Simulation summary

At the r2SCAN+rVV10 level, La3BaSe4 [R-3m, no. 166] shows a formation energy of -2.3 eV per atom. According to r2SCAN, Ca2ScNbO6 [P21/c] (temperature: 300) has a lattice thermal conductivity along c at 300 K by the Boltzmann equation in r2SCAN of 4.98 W/(m K). At the Ziman's formula (on r2SCAN's electron-phonon coupling, with PBEsol's spin-orbit correction) level, Al5Ir2Ac [Immm, no. 71] shows a rise of the phonon-limited resistivity with temperature at 300 K in r2SCAN, with any correction for spin-orbit coupling of 0.363 % per K. According to HSE06, SrCa3O4 [Cmmm] has a formation energy of -2.9 eV per atom. According to r2SCAN, the (100) face of RuSrO3 [Pnma, no. 62] has a surface energy of 1.3 J/m². According to r2SCAN+rVV10, InSiSe3 [R-3, no. 148] has a density of 5.05 g/cm³, an energy above competing phases of -52 meV/atom and a cohesive energy of 3.72 eV/atom. According to perturbation theory (r2SCAN), perovskite RhBiO3 has an electronic permittivity, as AMSET was given it of 12.0. At the r2SCAN+rVV10 level, Pd7Se2 [P21/c, no. 14] shows a ratio of the second-greatest to the greatest of the three principal plasma energies of 0.99, a share of sunlight that a flat surface absorbs of 43 %, a transmittance of daylight through a film 10 nm thick of 27 %, a plasmonic quality −ε1/ε2 at 633 nm of 0.06, a reflectance at 633 nm of 53 % and a contrast of the reflectance between polarisations at 633 nm of 3 points. At the anisotropic Eliashberg theory in r2SCAN level, ordered Zr0.25Ti0.75N [Cmmm, no. 65] shows a superconducting temperature by anisotropic Eliashberg theory in r2SCAN of 13.3 K. At the r2SCAN level, the (012) face of W3Ti [Immm, no. 71] shows a surface energy of 3.5 J/m². According to r2SCAN, Pt3NiSi4 [P21/m, no. 11] has a formation energy of -0.6 eV per atom. According to r2SCAN, AgRhNd2 [P21/m, no. 11] has a width of the hyperbolic range of photon energy of 0.00 eV, a chroma C* of 2, a lightness L* of 78, a redness a* of -1, a yellowness b* of 2 and a least plasma energy over polarisations of 3.40 eV. According to r2SCAN, quasi-harmonic to first order, Sc2Pt2O7 [Fd-3m, no. 227] has a mean linear thermal expansion at 300 K by r2SCAN of 7.3 10⁻⁶/K, a mean linear thermal expansion from 300 to 1000 K by r2SCAN of 8.8 10⁻⁶/K, a mean Grüneisen parameter at 300 K by r2SCAN of 1.75, a thermal pressure coefficient at 300 K by r2SCAN of 4.83 MPa/K, a thermal expansion along a at 300 K by r2SCAN of 7.3 10⁻⁶/K and a thermal expansion along b at 300 K by r2SCAN of 7.3 10⁻⁶/K. At the r2SCAN+U level, MoLaO3 [Pnma, no. 62] (remark: without scattering by spins) shows a lattice thermal conductivity along a at 300 K by the Boltzmann equation in r2SCAN+U of 5.28 W/(m K), a lattice thermal conductivity along b at 300 K by the Boltzmann equation in r2SCAN+U of 4.97 W/(m K), a lattice thermal conductivity along c at 300 K by the Boltzmann equation in r2SCAN+U of 5.39 W/(m K), a lattice thermal conductivity in its best direction at 300 K by the Boltzmann equation in r2SCAN+U of 5.39 W/(m K) and a mean lattice thermal conductivity with one isotope of each element at 300 K by the Boltzmann equation in r2SCAN+U of 5.26 W/(m K). At the r2SCAN level, the (010) surface of ScIn2 [Cmmm] shows a surface energy of 0.9 J/m². According to the Bethe-Salpeter equation for an X-ray absorption spectrum (on r2SCAN's bands), Sr6N3Cl2F [P-3m1, no. 164] has a cross-section at the first peak of the Cl K edge by the Bethe-Salpeter equation of 0.24 Mb. At the r2SCAN+rVV10 level, Mn2Ba2P2O [P63/mmc, no. 194] shows a largest atomic moment of 3.75 μB, a magnetisation of 0.00 T and a lead of parallel spins over the best other order of -116 meV per magnetic atom. According to r2SCAN+rVV10, TlGe3SbTe5 [R3m, no. 160] has a lattice thermal conductivity in its best direction at 300 K by the Boltzmann equation in r2SCAN of 1.06 W/(m K). According to r2SCANh, ZnSrB2O5 [C2, no. 5] has a net magnetic moment of 0.0 μB per atom. At the r2SCAN level, the (21-31) face of Sc6SbO12 [R-3, no. 148] shows a surface energy of 0.8 J/m². According to r2SCAN, Y2Ge2O7 [P43212] has an electronic permittivity of 3.49, a lowest optical vibration at Γ of 65 cm⁻¹ and a highest vibration at Γ, with the longitudinal shift of 896 cm⁻¹. According to DD-r2SCANH with spin-orbit coupling, Pt3Cs2Se4 [Fmmm, no. 69] has an excess of the least direct gap over the band gap by DD-r2SCANH of 0.15 eV. According to r2SCAN, Cr2F5 [C2/c] has a density of 3.71 g/cm³, an energy above competing phases of 28 meV/atom and a cohesive energy of 4.55 eV/atom. As measured, GaAgS2 (I-42d) has a thermal conductivity of 0.015 W/(cm K) (chalcopyrite). According to Boltzmann equation in PET-MAD, on a structure that the potential relaxed and DFT didn't, GaAgS2 [I-42d, no. 122] (temperature: 300) has a mean lattice thermal conductivity at 300 K by the Boltzmann equation in a learned potential of 0.99 W/(m K), a lattice thermal conductivity in its best direction at 300 K by the Boltzmann equation in a learned potential of 1.05 W/(m K), a lattice thermal conductivity in its worst direction at 300 K by the Boltzmann equation in a learned potential of 0.88 W/(m K), a ratio of the best direction's lattice thermal conductivity to the worst's at 300 K by the Boltzmann equation in a learned potential of 1.18, a mean lattice thermal conductivity with one isotope of each element at 300 K by the Boltzmann equation in a learned potential of 1.00 W/(m K) and a mean width of the phonons, as a share of their frequency, at 300 K by the Boltzmann equation in a learned potential of 4.06 %.